First-principles data

Formula & System & Functional & Remark & ¹⁷O quadrupole coupling C_Q (eQV_zz/h) [MHz] \\
\hline
amorphous InGaZnO₄ (a-InGaZnO₄) & O atom (bonded to 1 In and 2 Ga; 3.67 Å from the defect) at an O vacancy (charge +2; the missing O was bonded to 1 In, 2 Ga and 1 Zn; nearest metals Ga at 2.3 Å, In at 2.4 Å, Ga at 2.5 Å, Ga at 2.8 Å and Zn at 2.9 Å) & LAK on r2SCAN geometries & such values missed their lab check; a learned potential made the glass & 5.59 \\